DFT results

Task: estimate the SOGGA result for a substitutional Se impurity at the Te site (Se<sub>Te</sub>) in tetragonal AgPd<sub>2</sub>Te<sub>4</sub> (I4<sub>1</sub>/amd, No. 141) (1 of 16 replaced).
Answer: average DOS within approximately ±0.4 eV of the Fermi level 0.571 states/eV per atom

Q: What does HSE06 hybrid DFT give for monoclinic PSc<sub>6</sub>Se<sub>2</sub>Te<sub>3</sub> (C2/m, No. 12)?
A: The average DOS within approximately ±0.4 eV of the Fermi level is 0.352 states/eV per atom.

Q: What does OFR2 give for tetragonal Au<sub>4</sub>In<sub>3</sub>Sb (I4/mmm, No. 139) (remark: doubtful)?
A: The average DOS within approximately ±0.4 eV of the Fermi level is 0.347 states/eV per atom.

Task: estimate the DFT (PBEsol) result for ZrPtPd2 (P4/mmm) (remark: doubtful: the average over energy may be far from the value at the Fermi level itself, and can even change the other way).
Answer: average DOS within approximately ±0.4 eV of the Fermi level 0.465 states/eV per atom

Task: estimate the rev-vdW-DF2 result for NaCu4S4 (P-3m1).
Answer: average DOS within approximately ±0.4 eV of the Fermi level 0.264 states/eV per atom

Task: estimate the BEEF-vdW result for monoclinic AuSr<sub>2</sub>Zn<sub>5</sub> (P2<sub>1</sub>/m, No. 11).
Answer: average DOS within approximately ±0.4 eV of the Fermi level 0.518 states/eV per atom

Q: What does r2SCAN+rVV10 give for a substitutional Sn impurity at the Al site (Sn<sub>Al</sub>) in tetragonal AlCo<sub>4</sub>Ti<sub>3</sub> (P4/mmm, No. 123) (1 of 4 replaced)?
A: The average DOS within approximately ±0.4 eV of the Fermi level is 0.392 states/eV per atom, the spin polarisation near the Fermi level is 83.02 %, the net spin magnetic moment per cell is 12.79 Bohr magnetons and the largest single-site spin moment (m<sub>max</sub>) is 1.230 Bohr magnetons.

Q: What does DFT-LDA give for RhCo2Ni3Al6 (Amm2)?
A: The average DOS within approximately ±0.4 eV of the Fermi level is 0.503 states/eV per atom.

Task: estimate the optB86b-vdW result for a substitutional Ni impurity at the Co site (Ni<sub>Co</sub>) (site 4 of 4) in trigonal Co<sub>2</sub>Mo<sub>2</sub>Ru<sub>3</sub> (P3m1, No. 156) (25% Ni doping) (remark: doubtful).
Answer: average DOS within approximately ±0.4 eV of the Fermi level 1.106 states/eV per atom, spin polarisation near the Fermi level -8.85 %, net spin magnetic moment per cell 2.028 Bohr magnetons and largest single-site spin moment (m<sub>max</sub>) 1.601 Bohr magnetons

Q: What does HISS give for a substitutional Al impurity at the Zn site (Al<sub>Zn</sub>) in tetragonal BaIn<sub>3</sub>Zn (I4mm, No. 107) (1 of 5 replaced)?
A: The average DOS within approximately ±0.4 eV of the Fermi level is 0.252 states/eV per atom.

Task: estimate the HISS result for the neutral B interstitial (B<sub>i</sub>) in tetragonal Au<sub>5</sub>GeIn (P4/mmm, No. 123) (28 atoms per supercell).
Answer: average DOS within approximately ±0.4 eV of the Fermi level 0.253 states/eV per atom

Q: What does TM give for a substitutional W impurity at the Zr site (W<sub>Zr</sub>) in orthorhombic HfSi<sub>8</sub>TiZr<sub>2</sub> (Amm2, No. 38) (1 of 8 replaced)?
A: The average DOS within approximately ±0.4 eV of the Fermi level is 0.327 states/eV per atom.

Q: What does HSE06 hybrid DFT give for a neutral Fe vacancy in FeAlSi (I4mm) (27-atom cell)?
A: The average DOS within approximately ±0.4 eV of the Fermi level is 0.158 states/eV per atom, the spin polarisation near the Fermi level is 55.36 %, the net spin magnetic moment per cell is 8.891 Bohr magnetons and the largest single-site spin moment (m<sub>max</sub>) is 1.660 Bohr magnetons.

Q: What does r2SCAN meta-GGA give for CrFe2AlB4 (Pmmm)?
A: The average DOS within approximately ±0.4 eV of the Fermi level is 0.345 states/eV per atom, the spin polarisation near the Fermi level is 14.07 % and the largest single-site spin moment (m<sub>max</sub>) is 1.546 Bohr magnetons.

Q: What does HISS give for a neutral Mg vacancy in MgIr2Sn2 (Pmmn) (30-atom cell)?
A: The average DOS within approximately ±0.4 eV of the Fermi level is 0.318 states/eV per atom.

Task: estimate the HSE06 hybrid DFT result for Cd substituting for Ga (site 1 of 3) in Ca2Au3InGa4 (P-4m2) (5% Cd).
Answer: average DOS within approximately ±0.4 eV of the Fermi level 0.366 states/eV per atom

Task: estimate the N12 result for a substitutional S impurity at the O site (S<sub>O</sub>) (next to 2 Al and 1 Pt) in tetragonal AlO<sub>4</sub>Pt (I4<sub>1</sub>md, No. 109) (1 of 16 replaced).
Answer: average DOS within approximately ±0.4 eV of the Fermi level 0.447 states/eV per atom

Q: What does r2SCAN meta-GGA give for Hf substituting for Ti (site 3 of 3) in Ti5CrN6 (C2/m) (1 in 15) (remark: not the ground state)?
A: The average DOS within approximately ±0.4 eV of the Fermi level is 0.376 states/eV per atom, the spin polarisation near the Fermi level is 0.76 %, the net spin magnetic moment per cell is 7.734 Bohr magnetons and the largest single-site spin moment (m<sub>max</sub>) is 2.483 Bohr magnetons.

Q: What does OFR2 give for orthorhombic Ag<sub>2</sub>BiMg<sub>2</sub>Sb (Imma, No. 74)?
A: The average DOS within approximately ±0.4 eV of the Fermi level is 0.190 states/eV per atom.

Task: estimate the HSE06 hybrid DFT result for W3MoCu2Al10 (P4/mmm).
Answer: average DOS within approximately ±0.4 eV of the Fermi level 0.078 states/eV per atom

Q: What does HSE06 hybrid DFT give for tetragonal LaP<sub>2</sub>Y (P4/mmm, No. 123)?
A: The average DOS within approximately ±0.4 eV of the Fermi level is 0.055 states/eV per atom.

Q: What does r2SCAN+rVV10 give for trigonal Pt<sub>4</sub>S<sub>4</sub>Se<sub>3</sub>Te (P3m1, No. 156)?
A: The average DOS within approximately ±0.4 eV of the Fermi level is 0.151 states/eV per atom.

Q: What does DFT (PBEsol) give for a substitutional In impurity at the Pd site (In<sub>Pd</sub>) in pyrite-type PdSe<sub>2</sub> (1 of 8 replaced)?
A: The average DOS within approximately ±0.4 eV of the Fermi level is 0.559 states/eV per atom.

Task: estimate the DFT (PBEsol) result for rhombohedral CoFe<sub>6</sub>Ge (R-3m, No. 166).
Answer: average DOS within approximately ±0.4 eV of the Fermi level 0.827 states/eV per atom, spin polarisation near the Fermi level -21.16 % and largest single-site spin moment (m<sub>max</sub>) 2.414 Bohr magnetons